Computed values

When SnGe in F-43m is calculated with DFT (PBEsol), the average DOS within approximately ±0.2 eV of the Fermi level is 0.046 states/eV per atom, the arithmetic mean of the Voigt and Reuss shear moduli is 30.53 GPa, the Hill Young's modulus EH is 76.84 GPa, the C11 is 82.41 GPa, the C12 is 38.34 GPa and the C44 is 37.98 GPa.